Calculated properties

crystal; space group; system; method; computed E_g [eV]
intermetallic WPt3; P4/mmm; -; BEEF-vdW; 0.00
Ti3Co2Ir3; P-62m; -2.4% uniaxial strain along [0001]; HISS; 0.00
cesium silver hafnium selenide (Cs2Ag2HfSe4); C222; -; rSCAN; 2.17
copper palladium phosphide (CuPdP); F-43m; -; HSE12s; 0.00
BaGeSb; P-6m2; -; DFT-r2SCAN; 0.00
GaAl3P2Sb2; P-4m2; ε_[001] = -1%, uniaxial; DFT-HSE06; 1.44
Cs2Al2P2S; C2/m; biaxially strained by +1% in the (001) plane; DFT-HSE06; 2.60
Ga6N5As; P31m; -; r2SCAN0; 3.07